Simulation summary

When the recoil ejection of HfCl2 from the surface of initially bare monoclinic HfO2(-111), then modified (O replaced by 2 Cl: 5.3 per nm²) (kick along the outward normal to the group HfCl2 as a whole with ligands that it shared with its neighbours, which has 4 Hf-O and 2 Cl-Hf bonds to the surface and whose Hf lies 5.73 Å below the highest atom, 1.31 nm² cell at 0 K, one trajectory after a recoil of 19.99 eV, the departing fragment being the kicked atoms with any ligands that hung on them, less any that have broken away) is calculated with r2SCAN molecular dynamics (remark: may be off, as the trajectory didn't conserve energy well), the kinetic energy associated with the fragment's normal velocity at 14.58 fs is 17.34 eV, the kinetic energy associated with the fragment's normal velocity at 29.61 fs is 13.67 eV, the kinetic energy associated with the fragment's normal velocity at 45.84 fs is 10.85 eV, the kinetic energy associated with the fragment's normal velocity at 63.32 fs is 8.98 eV, the kinetic energy associated with the fragment's normal velocity at 81.05 fs is 7.32 eV and the kinetic energy associated with the fragment's normal velocity at 105.89 fs is 4.76 eV.